Computed values

crystal; space group; system; theory; remark; result
wurtzite CdS (P63mc) with I on 1.39% of the S sites (2.8×10²⁰ cm⁻³); -; periodic array of neutral dopants, at the undoped r2SCAN+rVV10 lattice, no spin-orbit coupling; TASK on r2SCAN geometries; not checked against measurements; free-electron density normalized to the dopant density (n/N_dop) 1
Si-N bond-breaking reaction in wet etching of silicon nitride by aqueous F⁻ (cluster model Si(OH)3-NH2); -; 6 additional explicit H₂O, etchant at 1 mol L⁻¹, associative reaction path; ωB97M-V/SMD//B3LYP-D4; this method missed its lab check; "ΔE_el(separated reactants → reactant complex) -54.9 kJ/mol; electronic energy of the first transition state (Si-F bond formation) relative to the separated reactants -28.8 kJ/mol; relative electronic energy of the adduct intermediate (separated reactants set to zero) -66.8 kJ/mol; ΔE(TS2, Si–N cleavage) relative to separated reactants -56.4 kJ/mol; E_el(product complex) − E_el(separated reactants) -85.4 kJ/mol"
bare GaAs(110) following bromine adsorption, 8.9 × 10¹⁴ cm⁻² Br added; -; removal of one surface atom as GaBr3(g), 1.35 nm² surface cell; rev-vdW-DF2//r2SCAN+rVV10; "not checked against measurements; a rebuilt layer, which a real surface needn't reach; an upper bound"; ΔE_rem (minimum over sites found, any ligands supplied by the surface) 0.88 eV
InAs (F-43m) with Zr on 3.12% of the In sites (5.6×10²⁰ cm⁻³); -; periodic array of neutral dopants, at the undoped r2SCAN+rVV10 lattice, site symmetry 222, no spin-orbit coupling; LAK on r2SCAN geometries; "not checked against measurements; another form is close in energy, and other methods may prefer it; dopant states pin the Fermi level, so the carrier count is an estimate"; cell volume times rms matrix element of the dopant potential between conduction states separated by 0.90 Å⁻¹ and lying 1.27 eV from the band edge 120 eV Å³
bimolecular gas-phase abstraction step CH3 + ReF6 → CH3F + ReF5; -; -; ωB97M-V//ωB97X-D3(BJ); "this method missed its lab check on activation energies; strong spin-orbit coupling is left out"; TS enthalpy relative to isolated reactants (triplet surface, T = 298 K) 6.2 kJ/mol
clean TiN(100); -; "N atom (in NH2; bonded to 2 H, and to Ti of the surface) of the adsorbed product of the step NH3 → NH2* + H* (NH3 dissociates at a bond to H), 0.86 nm⁻² coverage"; PBEsol ΔSCF on r2SCAN+rVV10 geometries; "not checked against measurements; the program warned about the relaxation's electronic state; the product may have lower forms"; XPS chemical shift of N 1s vs. N bonded to 3 H in NH3(g) (adsorbate-free surface work function added) -5.26 eV
bare W(110); -; "band of the wag of CH2 bonded to C and S (mixed with the rock of CH3 bonded to C; one mode per cell) at the reacting site after the step EtSH → SEt* + H* (EtSH dissociates at a bond to H), 1.1 nm² cell"; rev-vdW-DF2; "not checked against measurements; the product may have lower forms"; out-of-plane IR intensity per cell 10 km/mol
wet-etch step in which aqueous OH⁻ breaks the Si-N bond of the SiCN cluster model SiF3-N(CH3)SiH3; -; 3 additional explicit H₂O, etchant at 1 mol L⁻¹, associative reaction path; ωB97M-V/C-PCM//B3LYP-D4; this method missed its lab check; "free energy of the pre-reaction complex with respect to the isolated reactants at 25 °C 39.7 kJ/mol; activation free energy ΔG‡ from the isolated reactants to TS1 at 25 °C (H transfer with formation of the Si-O bond) 37.0 kJ/mol; Gibbs energy change from the separated reactants to the first intermediate (adduct) at 25 °C -67.2 kJ/mol; G_rel of the 2nd TS (H transfer, 25 °C, reference: reactants at infinite separation) -21.5 kJ/mol; ΔG(separated reactants → adduct Int2) at 25 °C -26.1 kJ/mol; ΔG(separated reactants → adduct IM3) at 25 °C -45.2 kJ/mol"
freestanding (110)-oriented rutile TiO2 (P42/mnm) film 6 cation layers thick; -; 2×1 cell, bare, 1 Ca_Ti + 1 V_O per 38 Å² cell, dopants in the second cation layer; LDA on r2SCAN+rVV10 geometries; "not checked against measurements; includes a move of the O vacancy to the surface"; "solution energy (taking up rock-salt CaO and giving off rutile TiO2) 1.546 eV per Ca; Δ(E_vac,near − E_vac,far) on doping (faces near to and far from the dopants) -0.24 eV"
lead-doped 3C-SiC (F-43m) with [Pb_C] = 7.6×10²⁰ cm⁻³ (1.56% of that sublattice); -; neutral dopants in a periodic supercell, undoped r2SCAN lattice parameters, without SOC; TASK on r2SCAN geometries; not checked against measurements; "dopant-induced shift of the lowest CBM sublevel -0.273 eV; CB-edge spectral weight in the lowest split level 32 %; dopant-induced shift of the second-lowest CBM sublevel 0.077 eV; spectral weight carried by the second-lowest level arising from the conduction-band-edge splitting 65 %"
zircon-type HfSiO4; -; complex of an oxygen vacancy and a silicon-on-hafnium antisite defect, charge -1, spin 1/2, about C1 symmetry, nucleus: Hf with 7 O at 2.06 to 2.32 Å, 3.92 Å from the atom with the most spin; r2SCAN on HSE06 geometries; -; Voronoi spin population of the atom 0.013 electrons
Re; P63/mmc; dissolved Sb; PBEsol on r2SCAN geometries; the same calculation in r2SCAN missed its lab check on differences between solutes; equilibrium activation energy for diffusion by the vacancy mechanism, relative to its most stable site 4.95 eV
the reactant complex of the gas-phase ligand exchange NiCp(NO) + Al(CH3)3 → Ni(CH3)(NO) + Al(CH3)2Cp; -; singlet; r2SCAN-D4//ωB97X-D3(BJ); "not checked against measurements; spin-contaminated"; enthalpy relative to the separated reactants at 298 K -25.3 kJ/mol
the gas-phase ligand exchange MoH(O)2Cl + AlH3 → MoH2(O)2 + AlH2Cl; -; -; PBE0-D3(BJ)//ωB97X-D3(BJ); "not checked against measurements; one step's saddle wasn't found in DFT"; enthalpy of the singlet transition state for step 1 of 2 relative to the separated reactants at 298 K -95.1 kJ/mol
hydroxylated monoclinic ZrO2 (-111) facet with 4.5 μ-OH groups per nm²; -; C atom (bonded to 2 C and F) of intact adsorbed hexafluorobutadiene, 0.75 nm⁻² coverage; PBEsol ΔSCF on r2SCAN+rVV10 geometries; its lab check passed, but had no case like this; C 1s binding energy (referenced to the vacuum level of the adsorbate-free surface, calibrated to one measured line) 291.71 eV
hydroxylated (-111) surface of monoclinic HfO2, bearing 2.3 terminal and 2.3 bridging OH groups per square nanometre; -; reaction O-H* + CoCp2 → O-Co(C5H5)* + CpH (first ligand exchange), 1.31 nm² surface cell; transition-state theory on HSE06-D3(BJ)//r2SCAN+rVV10; "r2SCAN+rVV10 missed its lab check on barriers; a higher saddle may lie on the way; a spin crossing wasn't calculated; the barrier may be largely the molecule's release from another site"; "log10 of the rate constant in s⁻¹ from the adsorbed state at 100 °C -1.1; log10 of the rate constant in s⁻¹ from the adsorbed state at 200 °C 2.0; log10 of the rate constant in s⁻¹ from the adsorbed state at 300 °C 4.0; log10 of the rate constant in s⁻¹ from the adsorbed state at 400 °C 5.4"
V_O near the interface of amorphous Al2O3 deposited on monolayer MoS2; -; depth 1.5 Å in a-Al2O3 from interface 1, 3-fold Al-coordinated site, E_F = E_V(1L-MoS2), O2 molecule as reference; r2SCAN+rVV10; "one site in one model; includes a wider rearrangement of the stack; not converged with the cell's size; a lower structure may be missing; not checked against measurements"; defect formation energy in charge state +2 1.33 eV
amorphous 1:4:1 indium-gallium-zinc oxide; -; "Ga atom (neighbours O at 1.84, 1.85, 1.90, 1.94 and 2.03 Å; nearest metal Zn at 2.98 Å; 2.53 Å from the defect) at interstitial H (charge +1; as a hydroxyl; nearest metals Zn at 2.4 Å, Ga at 2.5 Å, Ga at 2.5 Å, In at 2.7 Å and In at 2.8 Å)"; r²SCAN; "not checked against measurements; a learned potential made the glass; without the cell's charged background, about 0.2 eV higher per unit of positive charge; with the core hole its sign may differ"; "initial-state contribution to the Ga 1s binding energy shift from the average over Ga atoms in the defect-free film -0.28 eV; defect-induced initial-state shift in the Ga 1s binding energy of the same atom 0.41 eV"
wurtzite GaN; P63mc; K on Ga's site, charge 0, spin 1, about Cs symmetry, nucleus: N with 3 Ga at 1.94 to 1.96 Å and 1 K at 2.35 Å, with the most spin, mean of 2 alike; r2SCAN on HSE06 geometries; -; "¹⁴N nuclear quadrupole coupling constant 3.47 MHz; Voronoi spin population of the atom 0.777 electrons"
the aqueous cleavage of the Mo-O bond of MoO2(OH)-OMoO2OH (a cluster model of MoO3) by acid hydrolysis with H3O⁺; -; 2 further explicit waters, etchant at 1 mol/L, hydrolysis; LC-ωPBE-D3(BJ)/SMD//B3LYP-D4; "this method missed its lab check; includes the metal's uptake of water; the metal may hold too few waters; forms with a further bridge, which can be much lower, were left out"; "free energy of the pre-reaction complex with respect to the isolated reactants at 25 °C 17.2 kJ/mol; relative free energy of the transition state with respect to the separated reactants, Mo-O scission and H transfer at 25 °C 49.7 kJ/mol; relative free energy of the product complex (PC) at 25 °C, with the sum of the isolated reactants set to zero 41.4 kJ/mol"
SiH2Cl2* → SiH2Cl* + Cl* on Co/Si-terminated CoSi(100) with 0.6 iPr-dad per nm²; -; 1.56 nm² cell, iPr-dad: 1,4-diisopropyl-1,4-diazabutadiene; harmonic transition-state theory on RPBE//rev-vdW-DF2; the barrier may be far too high, as the path may not begin at the reactant's lowest pose; "log10 of the reverse rate coefficient in s⁻¹ per surface site at 300 °C, for unit coverages of the reacting species 7.2; log₁₀ of the reaction probability per gas-surface collision at 300 °C, without blocking by the layer -2.9"
α-cristobalite SiO2(101) with a single-silanol density of 4.9 nm⁻²; -; "band of the rock of CH3 bonded to Al (mixed with the motion of the slab's own bonds; 2 modes per cell) at the reacting site after the step O-SiMe3* + AlMe2(OiPr) → O-AlMe(OiPr)* + SiMe4 (earlier: SiMe3(NMe2) binds at O-H and loses NMe2 as HNMe2), cell area 1.6 nm²"; r2SCAN+rVV10; "such values missed their lab check in r2SCAN+rVV10; the product may have lower forms; less sure, as it couples to atoms that were held"; "harmonic vibrational frequency of the band's lowest mode 645 1/cm; max. harmonic freq. in the band 654 1/cm"
amorphous In-Zn oxide (In:Zn = 2:1); -; "In atom (with a share of the trapped electrons; neighbours O at 2.11, 2.13 and 2.25 Å; nearest metal In at 2.80 Å; 1.73 Å from the defect) at an O vacancy (charge 0; the missing O was bonded to 3 In; nearest metals In at 1.7 Å, In at 2.3 Å, In at 2.5 Å, In at 3.0 Å and In at 3.2 Å)"; r²SCAN; "not checked against measurements; a learned potential made the glass; the structure isn't a minimum in HSE06; with the core hole its sign may differ"; "initial-state contribution to the In 1s binding energy shift from the average over In atoms in the defect-free film 0.57 eV; defect-induced initial-state shift in the In 1s binding energy of the same atom 0.46 eV"
amorphous indium gallium oxide with an atomic In:Ga ratio of 2:1; -; "O atom (bonded to 2 In and 1 Ga; 3.71 Å from the defect) at an O vacancy holding one H (charge -1; as H on metal; the missing O was bonded to 2 In and 1 Ga; nearest metals Ga at 1.9 Å, In at 2.2 Å, In at 2.3 Å, In at 3.0 Å and In at 3.6 Å)"; LAK on r2SCAN geometries; "such values missed their lab check; a learned potential made the glass; it may ionize in a larger cell; metals trap two of the electrons, and in HSE06 such forms are almost never as stable as charge +1; includes a lasting rearrangement of the glass"; ¹⁷O C_Q 4.17 MHz